Simulation summary

W2O3(PO4)2 (R-3m) by r2SCAN+U => density ρ 5.37 g cm⁻³, E_compound − E_competing phases 85 meV/atom
GaMoO4 (I4_1md) by r2SCAN+U => cell volume per atom 10.6 A^3/atom
AgUS3 (C2/m) by r2SCAN => calculated Kane parameter Ep for the transition across the lowest direct bandgap 0.01 eV
ThRu4As10P2 (Imm2) by r2SCAN => total magnetic moment per atom 0.00 μB per atom
Cu2Si2As3P (P21/m) by r2SCAN => E_form -0.01 eV atom⁻¹
zeta-V2O5, temperature: 300 by r2SCAN+U => four-phonon scattering fraction for heat-carrying modes at 300 K from the Boltzmann transport equation with r2SCAN+U 13.2 %, MFP above which phonons contribute half of κL at 300 K from the Boltzmann transport equation with r²SCAN+U 28.5 nm, κL along a at 300 K (BTE, r2SCAN+U) 2.97 W m-1 K-1; vs experiment: V2O5 (Pmmn): thermal conductivity = 4.4 W/(m K) (298 K)
CaTiTa3V2Co2Ru4Sb7 (P1) by r2SCAN => density ρ 9.00 g cm⁻³, E_compound − E_competing phases 150 meV/atom, cohesive energy per atom 4.98 eV atom⁻¹
InGa2N3 (Imm2) by r2SCAN+rVV10 => E_form -0.49 eV atom⁻¹
Hf3Be4C5 (R-3m) by r2SCAN => r2SCAN square-wire resistivity ρ (w = 8 nm, T = 300 K) 38.3 μΩ·cm
Be6Al6C3Se5S4 (P1) by Boltzmann equation in r2SCAN => off-diagonal fraction κOD/κL at 300 K (BTE, r2SCAN) 0.87 %, anisotropy factor κ_lat(max)/κ_lat(min) at T = 300 K from the BTE with the r2SCAN meta-GGA 1.51, 300 K lattice thermal conductivity (LTC) in the lowest-κ direction from r2SCAN Boltzmann transport calculations 15.33 W m-1 K-1, mean relative phonon linewidth at 300 K (BTE, r2SCAN) 0.49 %, mean phonon thermal conductivity at 300 K calculated with the r2SCAN functional 20.3 W m-1 K-1
beta-TiCl3 (P63/mcm) by r2SCAN+U+rVV10 => four-phonon scattering fraction for heat-carrying modes at 300 K from the Boltzmann transport equation with r2SCAN+U 28.0 %, MFP above which phonons contribute half of κL at 300 K from the Boltzmann transport equation with r²SCAN+U 16.8 nm
Ti2TaWC4 (I-4m2) by r2SCAN => cell volume per atom 10.4 A^3/atom